Calculated properties

Calculations on Cs₂HOCl [P2₁/m] with GGA-PBEsol yield an effective mass of electrons of 0.39 m_0.
With GGA-PBEsol, we obtain for a LaZr₂Ir₂(100) slab [I4/mmm] (thickness t = 9.0 Å) a specific surface energy of 1.70 J/m^2.
Calculations on a neutral Be vacancy (site 1 of 2) in Be2Cd2Zn3S7 [Cm] (42-atom cell, from the pure elements) with SCAN+rVV10 (remark: doubtful: it includes the strain energy of another functional's geometry) yield an energy of formation of 4.75 eV.
With optPBE-vdW, we obtain for the (11-20) surface of ZnSiO3 [R3m] (6.3 Å film) (remark: doubtful: it includes the strain energy of another functional's geometry) a specific surface energy of -0.15 J/m^2.
Calculations on a SrV₂O₆(110) slab [C2/m] (thickness t = 13.4 Å) with revTPSS yield an ionization potential of 6.58 eV.
Calculations on a CrIr(101) slab [P4/mmm] (thickness t = 10.7 Å) with r²SCAN (remark: doubtful) yield an electron work function of 4.74 eV.
With HSE, we obtain for neutral V_Zn (site 1 of 4) in CaSc₂Zn₉ [C2/m] (cell size N_atoms = 36) an average DOS within approximately ±0.4 eV of the Fermi level of 0.446 states/eV per atom.
With r²SCAN, we obtain for a RbLiO(010) slab [Pnma] (thickness t = 8.7 Å) a calculated band gap of 1.81 eV.